Relaxed structures from a DFT study of these cases:
- an O vacancy with 2 N in place of 2 O beside it near the interface of amorphous SiO2 on amorphous InGaZnO4
- an O vacancy near the interface of amorphous SiO2 on amorphous InGaZnO4

They can include metastable forms and reference structures, such as a clean host or a free molecule. Learned potentials proposed many of the starting structures, and made any amorphous part.

A periodic cell (Ga20In20N2O147Si35Zn20), relaxed in r2SCAN:
244
Lattice="11 0 0 0 11 0 0 0 26.3236" pbc="T T T"
Si 9.34 10.051 0.108
O 4.765 10.263 0.118
O 7.647 9.934 0.181
O 9.784 0.523 0.437
O 6.746 1.854 0.356
O 1.565 7.444 0.531
Zn 8.853 2.118 0.615
O 4.673 3.712 0.557
Zn 0.474 5.741 0.608
Ga 6.315 0.134 0.746
O 2.196 2.49 0.758
O 2.107 10.418 0.831
In 5.429 5.757 0.901
O 9.566 5.983 1.001
O 6.666 7.432 1.167
O 10.026 9.012 1.183
In 8.669 7.534 1.914
Ga 0.94 8.695 1.917
Zn 3.016 3.855 2.016
In 1.939 0.989 2.23
O 9.064 3.145 2.217
O 1.074 4.69 2.218
O 6.128 10.752 2.51
O 4.348 5.352 2.663
Zn 4.688 9.348 2.683
O 2.753 8.43 2.812
Ga 10.695 3.565 2.897
O 6.056 2.766 3.124
O 10.976 7.463 3.106
O 0.799 10.226 3.168
O 3.572 10.911 3.32
O 0.501 1.987 3.375
O 3.204 2.526 3.512
Zn 7.927 2.397 3.557
Ga 5.611 4.433 3.742
Zn 3.706 6.952 3.69
O 8.187 8.476 3.701
Zn 0.776 5.868 3.923
Zn 7.445 10.227 3.904
In 5.099 1.169 4.039
O 7.065 5.542 3.961
Ga 2.328 9.799 4.14
O 5.181 8.159 4.218
O 8.642 0.702 4.299
O 10.344 4.494 4.512
In 10.728 0.536 4.694
Zn 6.851 7.333 4.844
In 9.962 8.118 4.839
O 2.457 6.099 4.89
Ga 2.667 2.197 5.249
O 6.162 10.806 5.294
O 4.843 4.473 5.416
O 1.861 0.55 5.459
O 7.36 2.923 5.497
In 8.298 4.854 5.564
O 2.802 8.98 5.683
O 10.72 9.746 5.787
O 8.585 6.916 5.93
Zn 5.024 9.303 5.947
O 4.361 1.847 6.032
O 0.228 6.879 6.071
Zn 10.961 3.632 6.231
Ga 3.272 4.986 6.224
O 10.241 1.821 6.328
In 8.051 1.123 6.444
O 1.985 3.56 6.36
Ga 1.925 7.503 6.416
Ga 5.721 3.347 6.701
O 6.146 7.909 6.958
O 9.6 4.666 7.29
In 2.112 10.473 7.279
O 3.158 6.439 7.35
O 8.291 10.308 7.405
O 6.88 4.642 7.456
Ga 10.047 6.53 7.518
O 6.266 1.709 7.718
Zn 10.184 9.684 7.686
O 4.243 10.091 7.679
Ga 4.627 0.892 7.833
O 4.184 3.99 7.917
Ga 7.546 8.688 7.909
O 1.463 8.576 7.981
Zn 4.939 6.987 8.139
Zn 10.561 1.663 8.325
O 9.255 8.008 8.345
O 2.899 1.347 8.438
O 8.658 2.074 8.508
Ga 2.555 3.166 8.496
O 0.453 10.968 8.454
Ga 8.17 3.91 8.576
O 0.406 6.048 8.767
O 0.723 3.212 8.893
In 2 7.165 9.435
Ga 6.954 1.424 9.558
O 6.833 9.077 9.6
Zn 5.222 4.262 9.704
O 5.161 0.638 9.808
Ga 10.877 4.594 9.818
N 4.029 7.429 9.79
O 6.865 3.274 9.934
O 9.026 4.967 9.896
In 4.725 9.506 9.927
Zn 0.969 9.953 10.138
O 3.394 3.383 10.294
O 6.178 5.962 10.432
O 10.234 10.517 10.719
O 2.841 10.249 10.803
In 3.242 1.304 10.864
In 8.396 9.574 10.894
O 7.827 0.774 11.067
Ga 7.908 5.889 11.13
O 1.235 8.229 11.137
O 0.835 5.163 11.3
O 9.927 2.833 11.431
Ga 4.807 6.819 11.418
O 8.905 7.377 11.609
Ga 10.505 1.087 11.692
Zn 2.737 4.441 11.72
O 1.295 1.595 11.846
In 7.87 2.895 11.89
O 4.8 8.654 12.092
O 5.786 2.533 12.278
In 0.087 7 12.352
O 7.543 4.84 12.603
N 4.161 5.594 12.712
Zn 0.1 3.931 12.785
In 2.676 9.053 12.758
O 7.539 9.499 12.793
O 3.635 1.168 12.951
O 9.907 0.166 13.264
Zn 7.875 0.346 13.341
Si 5.123 1.631 13.484
O 2.018 7.088 13.507
O 2.05 4.329 13.585
O 10.239 5.549 13.6
Zn 8.445 7.937 13.553
O 10.342 8.524 13.624
Ga 5.741 9.338 13.592
O 5.933 0.229 13.703
In 5.718 4.387 13.704
O 1.312 10.343 13.802
O 8.221 2.165 13.934
Si 2.865 5.737 13.909
In 1.79 1.592 13.955
Si 10.736 10.017 14.082
O 10.874 2.59 14.165
O 6.55 7.854 14.432
O 4.003 9.333 14.521
O 5.026 2.669 14.682
Si 9.444 2.569 14.937
Si 9.717 5.5 15.131
O 8.581 6.682 15.3
O 6.258 5.346 15.398
O 3.393 5.752 15.446
O 9.092 4.063 15.469
Si 6.926 6.753 15.577
O 10.254 10.136 15.628
O 2.158 1.939 15.881
O 10.948 5.771 16.129
Si 4 9.711 16.117
O 9.582 1.607 16.226
O 5.313 10.624 16.315
O 2.682 10.482 16.623
O 7.83 10.744 16.577
Si 9.414 0.06 16.653
O 4.339 3.772 17.001
Si 3.546 5.156 16.961
Si 2.449 1.022 17.145
O 6.639 7.341 17.055
O 4.212 8.427 17.052
Si 6.446 0.22 17.28
O 6.27 1.826 17.36
O 2.039 4.969 17.555
Si 0.525 5.53 17.609
Si 4.926 2.582 17.893
Si 5.24 7.486 17.867
O 3.759 1.465 18.008
O 4.404 6.111 17.964
O 9.945 10.782 18.147
O 1.227 1.07 18.199
O 0.529 6.997 18.302
O 10.567 4.538 18.471
O 6.362 10.611 18.784
Si 10.905 0.742 19.032
O 10.021 2.071 19.32
O 5.7 8.101 19.303
O 5.339 3.164 19.357
O 2.569 8.082 19.636
Si 1.112 7.374 19.743
Si 10.331 3.585 19.758
Si 5.811 9.615 19.918
O 0.309 0.034 20.42
O 3.122 4.058 20.426
O 4.288 9.952 20.371
O 0.122 8.403 20.502
Si 4.707 3.881 20.637
O 1.284 6.028 20.611
O 0.662 3.503 20.663
O 9.131 4.146 20.719
O 5.281 5.384 20.864
Si 3.293 8.802 20.902
Si 1.763 4.574 21.099
Si 0.579 9.733 21.321
O 6.681 9.736 21.271
O 2.135 9.547 21.748
O 4.037 7.646 21.779
O 4.984 3.009 21.972
Si 5.016 6.398 22.092
Si 8.838 3.946 22.297
O 7.559 2.999 22.526
O 6.478 6.948 22.465
O 1.923 4.678 22.699
O 10.77 9.868 22.691
O 6.043 0.816 22.847
Si 6.703 10.337 22.795
O 8.904 8.016 22.855
Si 6.108 2.415 22.963
O 10.175 3.396 23.021
O 8.54 5.379 23.069
O 8.278 10.57 23.141
O 4.379 5.529 23.334
Si 7.86 6.862 23.25
Si 9.413 9.464 23.418
Si 2.926 5.032 23.901
O 6.024 9.36 23.869
O 5.772 2.874 24.485
Si 10.596 3.399 24.594
O 2.373 6.327 24.722
O 0.766 2.314 24.848
O 2.979 3.676 24.805
O 7.599 6.918 24.861
O 9.719 9.396 24.996
O 2.85 9.062 25.105
O 3.028 0.9 25.161
O 10.935 4.892 25.185
O 9.163 3.132 25.344
Si 2.276 2.345 25.459
In 8.733 5.236 25.628
Si 2.764 7.544 25.72
In 6.197 8.431 25.66
Si 3.171 10.448 25.93
Si 5.966 3.176 26.062
O 4.321 7.245 26.195
O 6.902 4.514 26.286

A periodic cell (Ga20In20N2O147Si35Zn20, charge +1, net moment 1 μB), relaxed in r2SCAN:
244
Lattice="11 0 0 0 11 0 0 0 26.3236" pbc="T T T"
Si 9.362 10.092 0.104
O 4.772 10.268 0.13
O 7.669 9.952 0.219
O 6.741 1.866 0.413
O 9.802 0.56 0.457
Zn 0.508 5.764 0.539
Zn 8.856 2.145 0.61
O 4.677 3.736 0.585
O 1.606 7.456 0.557
O 2.191 2.483 0.748
Ga 6.314 0.134 0.778
In 5.453 5.775 0.94
O 2.125 10.392 0.873
O 9.607 6.021 0.958
O 6.667 7.465 1.171
O 10.083 9.05 1.155
In 8.692 7.583 1.818
Ga 0.976 8.742 1.902
Zn 3.043 3.855 1.983
In 1.963 1.004 2.239
O 9.079 3.251 2.168
O 1.117 4.731 2.172
O 6.094 10.747 2.546
O 4.33 5.39 2.692
Zn 4.663 9.356 2.734
Ga 10.731 3.615 2.832
O 2.792 8.449 2.874
O 0.02 7.521 3.118
O 6.001 2.773 3.174
O 0.786 10.226 3.219
O 0.477 2.013 3.311
O 3.567 10.923 3.396
O 3.167 2.527 3.488
Zn 7.89 2.54 3.47
O 8.204 8.544 3.582
Ga 5.584 4.455 3.769
O 7.062 5.564 3.799
Zn 0.871 5.929 3.824
Zn 3.713 6.958 3.77
Zn 7.5 10.292 3.868
In 5.115 1.147 4.109
O 8.582 0.864 4.209
Ga 2.317 9.819 4.197
O 10.412 4.594 4.441
O 5.178 8.193 4.352
In 10.675 0.598 4.631
Zn 6.894 7.367 4.633
In 9.941 8.194 4.795
O 2.431 6.155 4.982
Ga 2.598 2.172 5.211
In 8.435 4.961 5.345
O 4.839 4.578 5.448
O 6.299 10.814 5.378
O 1.749 0.531 5.473
O 7.381 3.162 5.502
O 8.499 6.984 5.807
O 2.689 9.009 5.774
O 10.108 9.954 5.806
O 4.258 1.755 5.991
Zn 5.153 9.246 6.08
O 10.194 1.94 6.211
Zn 10.947 3.746 6.196
O 0.143 7.088 6.157
In 8.029 1.241 6.326
O 1.92 3.546 6.296
Ga 3.231 4.989 6.324
Ga 1.892 7.504 6.488
Ga 5.735 3.549 6.763
O 9.53 4.787 7.23
O 6.188 7.995 7.294
In 2.183 10.521 7.326
O 2.92 6.374 7.514
O 6.301 1.924 7.56
O 6.795 4.866 7.634
Ga 9.972 6.634 7.553
Zn 10.13 9.857 7.744
O 4.326 10.147 7.686
Ga 4.737 0.966 7.772
O 4.088 3.971 7.817
O 8.046 10.76 7.958
Ga 7.506 8.961 8.111
Zn 10.641 1.779 8.159
O 1.47 8.675 8.169
O 9.202 8.195 8.285
O 0.459 0.084 8.404
O 8.779 2.23 8.409
Ga 2.572 3.146 8.449
O 2.959 1.317 8.468
Zn 6.015 6.45 8.452
Ga 8.143 3.982 8.581
O 0.763 3.272 8.866
O 0.237 6.128 8.865
Ga 7.389 1.19 9.327
In 2.007 7.019 9.404
O 5.441 0.724 9.665
O 6.859 9.103 9.846
O 7 3.113 9.921
Ga 10.847 4.574 9.854
O 9.004 5.006 9.906
N 3.981 7.47 9.929
In 4.79 9.562 9.861
Zn 0.975 9.691 9.979
Zn 5.202 2.797 10.332
O 3.311 3.178 10.336
O 6.332 6.266 10.386
O 2.883 10.149 10.69
O 10.32 10.311 10.682
In 2.777 1.173 10.807
O 8.164 0.772 11.05
In 8.485 9.474 11.078
Ga 7.961 5.911 11.18
O 1.345 8.114 11.189
O 0.903 5.122 11.282
O 9.966 2.875 11.371
Ga 4.886 6.785 11.476
Ga 10.283 0.983 11.563
Zn 2.791 4.41 11.699
O 8.977 7.358 11.701
O 1.075 1.48 11.891
In 7.924 2.868 11.863
O 4.785 8.614 12.111
O 5.773 2.454 12.186
In 0.148 6.937 12.4
O 7.47 4.8 12.557
N 4.202 5.519 12.704
O 3.536 1.187 12.834
Zn 0.133 3.857 12.767
In 2.685 8.965 12.774
O 7.564 9.47 12.956
O 9.869 0.085 13.231
Si 5.033 1.569 13.382
Zn 7.844 0.305 13.546
O 5.852 0.18 13.595
O 2.079 4.256 13.563
O 10.236 5.481 13.592
O 2.051 7.006 13.561
Ga 5.726 9.262 13.623
Zn 8.489 7.896 13.662
O 10.392 8.466 13.67
In 5.737 4.356 13.769
O 1.325 10.296 13.789
O 8.207 2.155 13.927
Si 2.897 5.652 13.916
In 1.721 1.515 13.966
Si 10.746 9.984 14.072
O 10.856 2.567 14.191
O 6.498 7.719 14.419
O 3.994 9.272 14.537
O 5.012 2.605 14.584
Si 9.427 2.558 14.952
Si 9.736 5.461 15.135
O 8.598 6.651 15.31
O 3.464 5.651 15.435
O 9.069 4.046 15.48
O 6.33 5.24 15.47
Si 6.934 6.683 15.603
O 10.279 10.148 15.619
O 2.205 1.874 15.861
O 10.977 5.722 16.116
Si 3.998 9.656 16.135
O 9.545 1.593 16.235
O 5.315 10.58 16.28
O 7.824 10.711 16.507
Si 9.408 0.04 16.648
O 2.68 10.421 16.642
O 4.356 3.696 17.004
Si 3.575 5.087 16.969
Si 2.449 0.968 17.146
O 6.655 7.304 17.063
O 4.234 8.382 17.074
Si 6.447 0.164 17.26
O 6.261 1.766 17.371
O 2.06 4.928 17.54
Si 0.547 5.493 17.606
Si 4.923 2.517 17.927
Si 5.257 7.434 17.887
O 3.748 1.406 18.028
O 4.435 6.05 17.961
O 9.907 10.765 18.148
O 1.195 1.037 18.158
O 0.55 6.965 18.284
O 10.584 4.507 18.465
O 6.391 10.525 18.746
Si 10.888 0.721 19.025
O 10.017 2.055 19.317
O 5.72 8.042 19.323
O 5.327 3.108 19.387
O 2.581 8.042 19.625
Si 1.118 7.348 19.733
Si 10.332 3.567 19.761
Si 5.825 9.569 19.912
O 4.298 9.918 20.336
O 0.31 0.014 20.404
O 3.118 4.041 20.433
O 0.13 8.386 20.479
O 1.273 6.004 20.606
O 0.66 3.481 20.671
Si 4.699 3.855 20.658
O 9.127 4.138 20.71
O 5.284 5.356 20.871
Si 3.301 8.777 20.884
Si 1.758 4.556 21.107
Si 0.587 9.713 21.304
O 6.683 9.731 21.265
O 2.145 9.532 21.723
O 4.044 7.63 21.774
O 4.963 3.002 22.008
Si 5.02 6.381 22.093
Si 8.832 3.949 22.29
O 7.542 3.018 22.53
O 6.48 6.937 22.468
O 1.922 4.676 22.707
O 10.786 9.847 22.678
Si 6.717 10.344 22.785
O 6.049 0.817 22.852
O 8.901 8.024 22.864
Si 6.104 2.415 22.985
O 10.169 3.385 23.004
O 8.551 5.384 23.069
O 8.296 10.587 23.104
O 4.378 5.524 23.342
Si 7.863 6.864 23.254
Si 9.419 9.477 23.404
Si 2.93 5.019 23.908
O 6.055 9.365 23.868
O 5.784 2.861 24.518
Si 10.594 3.388 24.573
O 0.761 2.301 24.832
O 2.987 3.656 24.803
O 2.38 6.304 24.754
O 7.602 6.916 24.866
O 9.714 9.444 24.986
O 2.861 9.055 25.118
O 3.01 0.878 25.176
O 10.94 4.879 25.163
O 9.156 3.131 25.324
Si 2.266 2.331 25.451
In 8.738 5.228 25.617
Si 2.791 7.535 25.73
In 6.202 8.441 25.655
Si 3.177 10.436 25.947
Si 5.97 3.184 26.091
O 4.347 7.241 26.194
O 6.912 4.518 26.316

A periodic cell (Ga20In20N2O147Si35Zn20, charge +1, net moment 1 μB), relaxed in r2SCAN:
244
Lattice="11 0 0 0 11 0 0 0 26.3236" pbc="T T T"
Si 9.312 10.101 0.101
O 4.735 10.299 0.098
O 7.62 9.993 0.188
O 9.774 0.565 0.449
O 6.722 1.907 0.427
Zn 0.469 5.801 0.542
O 1.547 7.498 0.519
Zn 8.833 2.15 0.602
O 4.644 3.765 0.58
Ga 6.269 0.173 0.743
O 2.158 2.533 0.728
O 2.074 10.446 0.824
In 5.41 5.809 0.919
O 9.569 6.037 0.994
O 6.662 7.469 1.146
O 9.998 9.054 1.165
In 8.647 7.574 1.912
Ga 0.891 8.766 1.882
Zn 3.01 3.897 1.975
O 9.03 3.284 2.143
In 1.884 1.045 2.19
O 1.069 4.769 2.171
O 6.032 10.825 2.51
O 4.298 5.44 2.673
Zn 4.591 9.43 2.676
Ga 10.668 3.672 2.825
O 2.672 8.501 2.821
O 10.914 7.55 3.102
O 5.971 2.881 3.175
O 0.689 10.284 3.166
O 0.437 2.077 3.305
O 3.49 10.967 3.345
O 3.142 2.544 3.433
Zn 7.833 2.569 3.432
Zn 3.653 7.031 3.696
O 8.117 8.565 3.665
Ga 5.552 4.554 3.792
Zn 0.786 5.966 3.818
Zn 7.411 10.332 3.837
O 6.999 5.695 3.913
In 5.015 1.248 4.049
Ga 2.226 9.877 4.135
O 8.513 0.91 4.181
O 5.09 8.281 4.247
O 10.299 4.647 4.424
In 10.6 0.66 4.608
In 9.907 8.252 4.806
O 2.372 6.223 4.897
Zn 6.794 7.464 4.859
Ga 2.495 2.223 5.144
O 6.2 10.929 5.3
O 1.661 0.584 5.431
O 4.76 4.61 5.444
In 8.366 5.007 5.395
O 7.277 3.221 5.578
O 2.588 9.095 5.714
O 10.089 10.01 5.795
O 8.565 7.017 5.913
Zn 5.017 9.382 5.947
O 4.144 1.816 5.962
O 1.778 3.65 6.057
O 0.159 7.158 6.145
O 10.112 1.963 6.219
Zn 10.848 3.76 6.179
Ga 3.099 4.978 6.22
In 7.931 1.276 6.294
Ga 1.909 7.553 6.407
Ga 5.621 3.572 6.784
O 6.142 7.979 6.921
O 9.488 4.835 7.288
In 2.019 10.583 7.291
O 3.045 6.46 7.355
Ga 9.959 6.717 7.51
O 6.133 1.887 7.571
O 4.192 10.154 7.574
Ga 4.551 0.964 7.728
O 6.594 4.941 7.707
Zn 9.916 10.003 7.726
O 3.922 4.013 7.766
O 7.876 10.679 7.822
Ga 7.416 8.817 7.947
Zn 5.321 6.485 8.134
Zn 10.513 1.836 8.218
O 1.578 8.722 8.21
O 8.602 2.232 8.333
O 9.176 8.247 8.307
O 0.312 0.104 8.428
O 2.851 1.342 8.51
Ga 7.998 4.01 8.575
Ga 2.593 3.166 8.666
O 0.75 3.34 8.811
O 0.336 6.263 8.815
Ga 7.071 1.157 9.172
In 2.243 7.059 9.328
N 4.318 7.267 9.648
O 5.198 0.55 9.656
Ga 10.85 4.721 9.663
O 6.809 8.816 9.699
In 4.73 9.42 9.731
O 6.845 3.068 9.876
O 9.001 4.883 9.916
Zn 1.03 9.626 9.972
O 3.436 3.282 10.443
O 7.852 0.5 10.739
In 3.267 1.131 10.848
Zn 5.336 3.826 10.784
In 8.446 9.417 10.845
O 2.904 10.097 10.761
O 10.407 10.155 10.841
O 6.273 5.609 11.072
O 1.481 7.963 11.17
O 9.963 2.406 11.298
O 0.623 4.972 11.341
Ga 8.084 5.646 11.384
Ga 4.909 6.81 11.38
In 7.937 2.425 11.576
Ga 10.716 0.777 11.691
Zn 2.455 4.366 11.716
O 8.989 7.201 11.755
O 1.403 1.492 11.867
O 4.853 8.556 12.108
O 5.933 2.607 12.363
In 0.175 6.913 12.385
N 3.828 5.699 12.496
Zn 10.471 3.83 12.583
O 8.22 4.269 12.623
In 2.746 8.928 12.761
O 7.649 9.427 12.774
O 3.727 1.296 12.957
O 10.015 0.086 13.345
O 6.027 0.176 13.507
Si 5.223 1.592 13.487
Ga 5.812 9.289 13.545
Zn 8.018 0.134 13.621
O 2.036 6.917 13.637
Zn 8.58 7.958 13.639
O 2.233 4.097 13.685
O 10.356 5.498 13.695
O 10.466 8.437 13.703
O 1.439 10.233 13.78
In 1.9 1.909 13.926
Si 2.901 5.565 13.997
O 10.879 2.664 14.119
Si 10.897 9.934 14.136
O 8.26 1.992 14.152
In 6.882 3.728 14.288
O 4.104 9.309 14.497
O 6.745 8.118 14.688
O 5.365 2.446 14.822
O 6.248 5.531 14.83
Si 9.571 2.481 15.02
Si 9.777 5.437 15.181
O 8.628 6.594 15.343
O 9.008 3.995 15.453
O 3.468 5.655 15.504
Si 6.967 6.757 15.53
O 10.395 10.081 15.682
O 2.196 1.879 15.895
Si 4.138 9.692 16.089
O 10.984 5.594 16.198
O 5.428 10.659 16.243
O 9.835 1.576 16.313
O 7.957 10.807 16.508
O 2.815 10.423 16.639
Si 9.559 0.016 16.697
O 4.511 3.77 17.038
Si 3.578 5.075 17.025
O 4.432 8.404 16.998
Si 2.52 0.955 17.145
O 6.635 6.936 17.089
Si 6.552 0.206 17.251
O 6.374 1.809 17.43
O 2.074 4.802 17.582
Si 0.584 5.427 17.677
Si 5.289 7.377 17.892
O 3.824 1.443 17.996
Si 5.005 2.538 17.951
O 4.309 6.107 18.046
O 1.301 0.964 18.208
O 10.003 10.714 18.206
O 0.621 6.931 18.275
O 10.588 4.49 18.537
O 6.474 10.511 18.709
Si 10.98 0.69 19.07
O 10.092 2.019 19.33
O 5.812 8.031 19.284
O 5.373 3.097 19.429
O 2.623 8.067 19.599
Si 1.175 7.35 19.723
Si 10.347 3.527 19.815
Si 5.891 9.561 19.875
O 4.358 9.909 20.282
O 3.129 4.003 20.427
O 0.368 0.016 20.471
O 0.188 8.384 20.48
O 1.335 6 20.581
O 0.668 3.481 20.73
Si 4.707 3.837 20.684
O 9.106 4.075 20.72
O 5.287 5.338 20.887
Si 3.354 8.787 20.86
Si 1.787 4.553 21.112
O 6.728 9.734 21.238
Si 0.645 9.694 21.338
O 4.083 7.634 21.744
O 2.212 9.531 21.724
O 4.942 2.986 22.037
Si 5.045 6.386 22.094
Si 8.814 3.943 22.306
O 6.508 6.947 22.434
O 7.52 3.027 22.563
O 1.953 4.71 22.702
O 10.847 9.798 22.716
O 6.072 0.806 22.844
Si 6.76 10.342 22.761
O 8.926 8.024 22.852
Si 6.091 2.402 23.006
O 10.154 3.39 23.015
O 8.555 5.393 23.047
O 8.343 10.592 23.061
Si 7.878 6.872 23.241
O 4.403 5.557 23.36
Si 9.446 9.471 23.402
O 6.102 9.357 23.84
Si 2.945 5.059 23.912
O 5.748 2.836 24.533
Si 10.574 3.424 24.583
O 2.375 6.345 24.736
O 0.748 2.342 24.823
O 2.984 3.696 24.801
O 7.601 6.928 24.848
O 9.689 9.448 24.991
O 2.997 0.925 25.147
O 2.827 9.094 25.088
O 10.912 4.921 25.162
O 9.139 3.164 25.336
Si 2.253 2.373 25.436
In 8.712 5.258 25.647
In 6.204 8.457 25.645
Si 2.756 7.582 25.717
Si 3.14 10.478 25.916
Si 5.938 3.211 26.094
O 4.309 7.297 26.201
O 6.868 4.553 26.287

A periodic cell (Ga20In20N2O147Si35Zn20, charge +2), relaxed in r2SCAN:
244
Lattice="11 0 0 0 11 0 0 0 26.3236" pbc="T T T"
Si 9.316 10.102 0.103
O 4.727 10.299 0.12
O 7.624 9.998 0.197
O 9.792 0.561 0.456
O 6.735 1.912 0.459
Zn 0.473 5.812 0.52
O 1.553 7.502 0.516
Zn 8.852 2.146 0.568
O 4.65 3.762 0.597
Ga 6.27 0.175 0.745
O 2.15 2.537 0.727
O 2.061 10.438 0.823
In 5.414 5.814 0.91
O 9.575 6.043 0.994
O 6.662 7.476 1.148
O 10.002 9.056 1.169
In 8.646 7.579 1.907
Ga 0.893 8.786 1.861
Zn 3.023 3.901 1.959
O 9.063 3.289 2.109
In 1.873 1.051 2.179
O 1.083 4.782 2.159
O 6.025 10.844 2.517
O 4.31 5.455 2.675
Zn 4.578 9.451 2.653
Ga 10.687 3.686 2.813
O 2.67 8.514 2.82
O 10.924 7.572 3.108
O 5.988 2.903 3.199
O 0.682 10.304 3.163
O 0.465 2.106 3.335
Zn 7.841 2.562 3.349
O 3.477 10.985 3.342
O 3.155 2.566 3.431
Zn 3.663 7.046 3.675
O 8.119 8.581 3.665
Ga 5.563 4.58 3.796
Zn 0.801 5.984 3.777
Zn 7.409 10.347 3.832
O 7.012 5.719 3.909
In 5.004 1.269 4.037
Ga 2.218 9.887 4.125
O 8.508 0.938 4.166
O 5.087 8.308 4.244
O 10.312 4.665 4.417
In 10.591 0.676 4.599
Zn 6.791 7.486 4.843
In 9.91 8.268 4.801
O 2.375 6.233 4.888
Ga 2.473 2.239 5.124
O 6.204 10.964 5.301
O 1.643 0.602 5.435
In 8.388 5.031 5.376
O 4.772 4.646 5.452
O 7.274 3.277 5.627
O 2.568 9.113 5.715
O 10.072 10.031 5.79
O 4.12 1.827 5.949
O 8.565 7.037 5.926
Zn 5.021 9.412 5.928
O 1.784 3.656 6.089
O 10.097 1.986 6.214
Zn 10.848 3.778 6.165
Ga 3.106 4.989 6.215
O 0.154 7.183 6.164
In 7.912 1.31 6.27
Ga 1.915 7.544 6.354
Ga 5.646 3.626 6.793
O 6.125 8.008 6.925
O 9.499 4.862 7.314
In 2 10.602 7.279
O 3.022 6.474 7.357
Ga 9.942 6.755 7.515
O 6.118 1.923 7.569
O 4.183 10.187 7.558
Ga 4.531 1.006 7.685
Zn 9.893 10.043 7.714
O 3.929 4.042 7.772
O 6.581 4.989 7.752
O 7.856 10.71 7.816
Ga 7.411 8.842 7.936
Zn 5.305 6.519 8.129
Zn 10.497 1.863 8.202
O 1.574 8.764 8.237
O 8.591 2.262 8.337
O 9.166 8.285 8.315
O 0.295 0.133 8.437
O 2.84 1.379 8.507
Ga 2.57 3.204 8.627
Ga 7.997 4.04 8.568
O 0.731 3.372 8.817
O 0.296 6.328 8.881
Ga 7.061 1.18 9.144
In 2.229 7.093 9.315
O 5.183 0.581 9.641
Ga 10.806 4.744 9.645
N 4.3 7.294 9.652
O 6.79 8.823 9.69
In 4.725 9.451 9.658
O 6.843 3.101 9.884
O 8.959 4.917 9.938
Zn 0.993 9.661 9.934
O 3.416 3.33 10.445
O 7.83 0.511 10.714
O 2.897 10.133 10.706
In 3.279 1.168 10.793
Zn 5.315 3.814 10.758
In 8.401 9.451 10.849
O 10.384 10.134 10.855
O 1.508 8.009 11.231
O 9.946 2.401 11.303
O 0.581 4.969 11.342
O 6.16 5.599 11.251
Ga 8.009 5.635 11.41
Ga 4.84 6.876 11.402
In 7.917 2.414 11.573
Ga 10.696 0.772 11.67
Zn 2.371 4.323 11.719
O 1.402 1.449 11.841
O 8.944 7.184 11.774
O 4.864 8.619 12.103
O 5.914 2.575 12.347
In 0.092 6.927 12.254
N 3.587 5.882 12.55
Zn 10.427 3.827 12.592
O 8.233 4.262 12.64
In 2.796 9.142 12.664
O 7.679 9.433 12.813
O 3.739 1.169 12.924
O 10.023 0.075 13.347
O 2.414 6.665 13.36
Si 5.21 1.565 13.477
O 6.056 0.175 13.565
Ga 5.825 9.293 13.571
Zn 8.033 0.125 13.718
O 2.401 3.876 13.681
O 10.464 5.524 13.701
Zn 8.61 7.963 13.663
O 10.545 8.412 13.694
O 1.449 10.29 13.818
In 1.883 1.704 13.929
O 10.915 2.655 14.108
Si 3.048 5.277 14.101
Si 10.901 9.928 14.139
O 8.281 2 14.173
In 6.891 3.694 14.304
O 4.086 9.304 14.488
O 6.731 8.096 14.695
O 5.309 2.466 14.79
O 6.232 5.505 14.804
Si 9.612 2.483 15.022
Si 9.823 5.448 15.169
O 8.632 6.576 15.288
O 9.063 4.004 15.44
Si 6.964 6.725 15.514
O 3.454 5.569 15.597
O 10.382 10.05 15.678
O 2.224 1.794 15.893
Si 4.138 9.641 16.097
O 0.011 5.619 16.208
O 9.871 1.559 16.301
O 5.428 10.608 16.256
O 7.959 10.815 16.464
Si 9.563 0.006 16.695
O 2.815 10.349 16.672
O 4.453 8.321 16.954
O 4.479 3.711 17.115
O 6.649 6.865 17.08
Si 6.557 0.177 17.246
Si 2.522 0.888 17.167
Si 3.567 5.021 17.151
O 6.359 1.777 17.425
O 2.048 4.796 17.662
Si 0.556 5.437 17.712
Si 5.316 7.337 17.894
O 3.823 1.369 18.027
Si 4.997 2.471 18.007
O 4.329 6.076 18.105
O 1.289 0.92 18.208
O 9.982 10.702 18.206
O 0.591 6.941 18.297
O 10.541 4.492 18.53
O 6.518 10.485 18.703
Si 10.967 0.672 19.079
O 10.09 2.011 19.316
O 5.848 8.017 19.265
O 5.376 3.023 19.48
O 2.616 8.073 19.584
Si 1.174 7.352 19.739
Si 10.329 3.519 19.813
Si 5.917 9.543 19.871
O 4.378 9.891 20.249
O 3.134 3.981 20.428
O 0.346 0.005 20.482
O 0.193 8.375 20.512
O 1.357 5.992 20.574
O 0.663 3.484 20.708
Si 4.708 3.805 20.716
O 9.088 4.057 20.717
Si 3.364 8.785 20.842
O 5.298 5.306 20.894
Si 1.791 4.541 21.109
O 6.74 9.723 21.238
Si 0.656 9.692 21.356
O 4.092 7.621 21.712
O 2.233 9.543 21.71
O 4.923 2.975 22.081
Si 5.051 6.375 22.085
Si 8.806 3.938 22.308
O 6.511 6.944 22.425
O 7.51 3.028 22.575
O 1.954 4.694 22.7
O 10.87 9.791 22.741
O 6.082 0.797 22.844
Si 6.774 10.337 22.761
O 8.932 8.021 22.853
Si 6.091 2.389 23.027
O 10.157 3.389 23.001
O 8.556 5.391 23.043
O 8.358 10.589 23.054
Si 7.88 6.87 23.235
O 4.401 5.561 23.356
Si 9.456 9.465 23.406
O 6.114 9.353 23.84
Si 2.945 5.057 23.909
O 5.755 2.81 24.559
Si 10.577 3.429 24.568
O 2.373 6.345 24.731
O 0.749 2.348 24.815
O 2.989 3.7 24.808
O 7.599 6.923 24.843
O 9.683 9.441 24.997
O 2.832 9.096 25.085
O 2.995 0.925 25.155
O 10.91 4.925 25.152
O 9.138 3.17 25.315
Si 2.252 2.376 25.432
In 8.715 5.261 25.645
In 6.212 8.455 25.641
Si 2.759 7.582 25.709
Si 3.136 10.476 25.917
Si 5.946 3.207 26.112
O 4.313 7.297 26.194
O 6.873 4.553 26.297
